Computed values

formula	space group	system	theory	result
CuZn3Ga	Cmcm	(100) surface, 4.3 Å film	DFT-LDA	workfunction 4.69 eV
Pt2Co4NiIr3Al10	Cm	-	MACE-MPA-0 (machine-learned potential)	formation energy -0.76 eV atom⁻¹